tetragonal ZnSnAs₂(110) covered by CsCl-type LiTl(110); r²SCAN+rVV10; minimum atom–atom distance between film and substrate 2.51 Å; dipole potential step across the interface -0.86 eV
Os(0001) on a RuO₂(101) substrate; r²SCAN+rVV10; ideal work of separation 2.97 J/m2; effective work of adhesion min(W_sep, 2γ_metal) 2.97 J/m2; contact angle (CA) 101 deg; interface spacing 1.68 Å
BaTi₀.₂₅Hf₀.₇₅O₃/Ba₀.₅Pb₀.₅Hf₀.₂₅Sn₀.₇₅O₃ interface, coherently strained to (001)-oriented Ba₀.₅Pb₀.₅Hf₀.₂₅Sn₀.₇₅O₃; a dielectric-dependent hybrid with spin–orbit coupling; VBO (first layer − the second layer) -0.146 eV; theoretical E_g(first layer) 4.443 eV; theoretical E_g(second layer) 4.250 eV
LuB₂/c-BN(110) Schottky contact; r²SCAN with HSE06 band edges (remark: this method failed its lab check); E_c − E_F at the interface 2.65 eV; E_F − E_v at the interface 3.13 eV